DFT results

## KNa2Bi3 (P4/mmm)
r²SCAN+rVV10 results
net magnetic moment: 0.00 μB/atom

## TlSiH2Br (P21/m)
HSE results
calculated band gap: 2.71 eV

## AlVBPO8 (P2)
r²SCAN results
formation energy: -2.63 eV/atom

## HfNb2Te2 (P4/mmm)
r²SCAN+rVV10 results
density: 8.85 g/cm³
energy above competing phases: 50 meV/atom
cohesive energy: 5.59 eV/atom
states at Fermi level: 0.45 per eV per atom

## Li2CeN2 (P-3m1)
r²SCAN results
volume: 12.0 Å³/atom

## BaCaCdBiAs (Cmc21)
HSE06 with spin-orbit coupling results
share of the conduction edge's spins on one axis in HSE06: 96 %
spin splitting at the conduction edge in HSE06: 39 meV
band gap with spin-orbit coupling in HSE06: 0.48 eV
share of the valence edge's spins on one axis in HSE06: 83 %
spin splitting at the valence edge in HSE06: 41 meV
Rashba coefficient of the conduction edge in HSE06: 1.11 eV Å

## Na2LiAlF6 (Pna21)
r²SCAN+rVV10 results
static dielectric constant: 6.9

## K4Cd6As5 (I4/mmm), wavelength: 1550, thickness: 10
r²SCAN results
redness a*: 1
yellowness b*: -2
chroma C*: 2
share of sunlight that a flat surface absorbs: 66 %
transmittance of daylight through a film 10 nm thick: 39 %
width of the hyperbolic range of photon energy: 0.49 eV

## Hg3TiTcO3F7 (Pc)
HSE results
calculated band gap: 2.25 eV

## NaSrP (P4/nmm)
r²SCAN+rVV10 results
formation energy: -0.97 eV/atom

## SrPtF6 (R-3), temperature: 300
Boltzmann equation in PET-MAD, on a structure that the potential relaxed and DFT didn't results
mean lattice thermal conductivity at 300 K by the Boltzmann equation in a learned potential: 1.92 W/(m K)
lattice thermal conductivity in its best direction at 300 K by the Boltzmann equation in a learned potential: 2.46 W/(m K)
lattice thermal conductivity in its worst direction at 300 K by the Boltzmann equation in a learned potential: 1.64 W/(m K)
ratio of the best direction's lattice thermal conductivity to the worst's at 300 K by the Boltzmann equation in a learned potential: 1.50
mean lattice thermal conductivity with one isotope of each element at 300 K by the Boltzmann equation in a learned potential: 1.92 W/(m K)
mean width of the phonons, as a share of their frequency, at 300 K by the Boltzmann equation in a learned potential: 3.3 %

## AgWO3(OH)·H2O (P21)
r²SCAN+rVV10 results
formation energy: -1.43 eV/atom

## BaBi3 (Pm-3m)
r²SCAN+rVV10 results
width of the hyperbolic range of photon energy: 0.00 eV
chroma C*: 5
lightness L*: 88
redness a*: 1
yellowness b*: 5
least plasma energy over polarisations: 6.28 eV

## NbSe2I2 (C2/m)
DD-r²SCANH with spin-orbit coupling results
excess of the least direct gap over the band gap by DD-r2SCANH: 0.10 eV

## Rb2CaH4 (I4/mmm)
r²SCAN results
electronic permittivity by r2SCAN: 2.81

## V2ZnC (R-3m)
phonons alone in PBEsol, at 300 K results
mean free path of electrons at 300 K: 5.1 nm

## antiperovskite Ni3InN
r²SCAN results
bulk modulus: 203 GPa
shear modulus: 72 GPa
Young's modulus: 194 GPa

## Sr3Pb5TeBr14 (Cm)
HSE06+D3 results
volume: 30.1 Å³/atom

## K3Cu3P2 (R-3m), temperature: 300
Boltzmann equation in PET-MAD, on a structure that the potential relaxed and DFT didn't results
mean lattice thermal conductivity at 300 K by the Boltzmann equation in a learned potential: 1.07 W/(m K)
lattice thermal conductivity in its best direction at 300 K by the Boltzmann equation in a learned potential: 1.09 W/(m K)
lattice thermal conductivity in its worst direction at 300 K by the Boltzmann equation in a learned potential: 1.05 W/(m K)
ratio of the best direction's lattice thermal conductivity to the worst's at 300 K by the Boltzmann equation in a learned potential: 1.03
mean lattice thermal conductivity with one isotope of each element at 300 K by the Boltzmann equation in a learned potential: 1.08 W/(m K)
mean width of the phonons, as a share of their frequency, at 300 K by the Boltzmann equation in a learned potential: 5.1 %

## CaSnP2Se6 (R3)
DD-r²SCANH with spin-orbit coupling results
calculated band gap: 2.40 eV

## LiMn2FeO6 (R3)
r²SCAN+U results
density: 4.83 g/cm³
energy above competing phases: 66 meV/atom

## Hf2TiSb (I4/mcm)
r²SCAN results
spin polarisation of the current, negative for the minority spin: 6 %
lowest plasma frequency of any direction: 1.83 eV
highest plasma frequency of any direction: 3.93 eV
resistivity times mean free path: 19.8 10⁻¹⁶ Ω m²
resistivity times mean free path, along the best axis: 9.8 10⁻¹⁶ Ω m²
resistivity times mean free path, along the worst axis: 40.1 10⁻¹⁶ Ω m²

## Ba2NiRhN2 (Pmmm)
r²SCAN results
net magnetic moment: 0.00 μB/atom

## InAlTe3 (Cc)
r²SCAN, of the electrons alone, at long wavelengths results
refractive index: 2.831
birefringence: 0.130